Calculated properties

tetragonal Li$_5$PSe [#123], on the lattice of Li5PS by hybrid DFT (HSE06) => calculated VBM–CBM gap 2.1 eV